{"formula": "tetragonal GaP", "sg": "P4_2/mnm", "xc": "Boltzmann equation in the hybrid HSE06", "share of the lattice thermal conductivity that is tunnelling between modes at 300 K by the Boltzmann equation in HSE06 [%]": 0.15, "ratio of the best direction's lattice thermal conductivity to the worst's at 300 K by the Boltzmann equation in HSE06": 1.38, "lattice thermal conductivity in its worst direction at 300 K by the Boltzmann equation in HSE06 [W/(m K)]": 51.49, "mean width of the phonons, as a share of their frequency, at 300 K by the Boltzmann equation in HSE06 [%]": 0.65, "mean lattice thermal conductivity in HSE06 at 300 K [W/(m K)]": 58.0, "measured": "GaP (F-43m): thermal conductivity 0.77 W/(cm K), or 77 W/(m K) (300 K, n-type)"}